Calculations on the I4SeTl2 (101) surface (space group I4/mmm) (5.9-Å-thick slab) with hybrid DFT (HSE06) yield a calculated band gap of 2.3 eV.

Calculations on the Pb3S2Se (100) surface (space group P2_1/m) (14.6-Å-thick slab) with LAK yield a calculated band gap of 1.2 eV.

Calculations on the (11-20) surface of Pb2CdSeTe2 (space group P3m1) (6.6 Å film) with BLYP yield a calculated band gap of 0.7 eV.

With r2SCAN+SOC, we obtain for YCu4Al2 (space group I4/mmm) a calculated band gap of 0.0 eV.

With hybrid DFT (HSE06), we obtain for the Cl3FrTl (110) surface (space group Fm-3m) (11.7-Å-thick slab) a calculated band gap of 2.0 eV.

Calculations on Mo4NbTaW2 (space group P2/m) with DFT (r2SCAN) yield a calculated band gap of 0.0 eV.

Calculations on the (100) surface of FrCuO2 (space group Cmcm) (13.7 Å film) with r2SCAN+D4 yield a calculated band gap of 1.0 eV.

Calculations on the HLaO (11-20) surface (space group R-3m) (10.0-Å-thick slab) with hybrid DFT (HSE06) yield a calculated band gap of 3.6 eV.

Calculations on the Ba3LaS4 (110) surface (space group P2/c) (11.1-Å-thick slab) with hybrid DFT (HSE06) yield a calculated band gap of 0.0 eV.

With r2SCAN+D3(BJ), we obtain for a sheet of Ag2HfCl6 (space group P-31m) (1 layer) a calculated band gap of 3.0 eV.

Calculations on the CuNiY (100) surface (space group Pmma) (10.0-Å-thick slab) with DFT-PBEsol yield a calculated band gap of 0.0 eV.

With DFT-PBEsol, we obtain for N5Nb3V (space group Cm) a calculated band gap of 0.0 eV.

With r2SCAN+SOC, we obtain for the hexagonal BiK3 (0001) surface (space group P6_3/mmc) (10.9-Å-thick slab) a calculated band gap of 0.2 eV.

Calculations on Li2NbVSe4 (space group P-6m2) with DFT (r2SCAN) yield a calculated band gap of 0.4 eV.

With hybrid DFT (HSE06), we obtain for the IrO4Ta (100) surface (space group C2/m) (11.9-Å-thick slab) a calculated band gap of 2.6 eV.

With r2SCAN+rVV10, we obtain for the (101) surface of Ti4CoGe3 (space group I4/mcm) (8.8 Å film) a calculated band gap of 0.0 eV.